{"compound": "FeNi2Pt", "space_group": "P4/mmm, #123", "method": "DFT (PBEsol)", "density of states within about 0.4 eV of the Fermi energy [states/eV per atom]": 0.931, "spin polarisation of the electronic states near the Fermi level [%]": -54.04, "maximum atom-resolved spin moment [μB]": 3.036}